DFT results

1. HgZn5Se6 (Pm), neutral Se vacancy (site 2 of 6), 24-atom cell, from the pure elements: LDA (remark: doubtful: it includes the strain energy of another functional's geometry) defect formation energy 4.1 eV
2. Si2CGe (P3m1), neutral Ge vacancy, under +2% of biaxial strain in the (0001) plane (on the ordered crystal's own axes), 36-atom cell, from the pure elements: GGA-PBEsol defect formation energy 2.8 eV
3. ordered Hf0.5Zr0.5N (No. 141), neutral point defect V_Zr, 32-atom cell, chemical potentials of the pure elements: PET-OMAD-S (machine-learned potential) defect formation energy 3.0 eV
4. PdSb2 (No. 205), neutral point defect Sb_i, in the palladium-rich limit, using a cell of 24 atoms: optB88-vdW (remark: doubtful: it includes the strain energy of another functional's geometry) defect formation energy 5.0 eV